Calculated properties

crystal	symmetry	functional	result
CaO6PtSb	P-31c	r²SCAN	worst-axis ρ_0λ 44.0 ×10⁻¹⁶ Ω m²; transport spin polarization -100 %
Hf4IrRh5	C2/m	r²SCAN	worst-axis ρ_0λ 27.0 ×10⁻¹⁶ Ω m²
Ir4La2MgSi3	P-4m2	r²SCAN	worst-axis ρ_0λ 17.5 ×10⁻¹⁶ Ω m²
C2SbZr3	P63/mmc	r²SCAN	worst-axis ρ_0λ 32.0 ×10⁻¹⁶ Ω m²
Sc4Ta2Sn3C3	C2/c	r²SCAN	worst-axis ρ_0λ 39.8 ×10⁻¹⁶ Ω m²
Np2Mo3Si4	P21/c	r²SCAN	worst-axis ρ_0λ 35.2 ×10⁻¹⁶ Ω m²; transport spin polarization 3 %
Al5CoRh4	P4/mmm	r²SCAN	worst-axis ρ_0λ 28.9 ×10⁻¹⁶ Ω m²; transport spin polarization 10 %
SmCr2Si2	I4/mmm	r²SCAN	worst-axis ρ_0λ 26.4 ×10⁻¹⁶ Ω m²